First-principles data

We ran r²SCAN on V2CuCS2 in P3m1, trigonal and found that its mass per unit volume is 5.261 g/cc, its mean nearest-neighbour (NN) spacing is 2.155 Å, its a-axis lattice constant is 3.171 Å, its c is 8.753 Å and its mean distance between the V site and its first-shell neighbors is 2.189 Å.
We ran HSEsol on RhPt2Cd in C2/m and found that its average volume per atom is 15 Å3/atom.